* ZrSi6C3Ge4 (Cm): DFT (PBEsol) mean distance from the Zr site to its 3 nearest neighbours 2.735 Å